Calculated properties

r2SCAN gives the asymmetric 70.5° tilt grain boundary about [110], (0 0 1)/(-2 2 1) in fcc Cu an interfacial excess volume per unit area of 0.17 Å.
r2SCAN gives the asymmetric 33.6° grain boundary (-2 -13 5)/(-3 -3 2) (Σ33) in fcc Al an interfacial excess volume per unit area of 0.49 Å.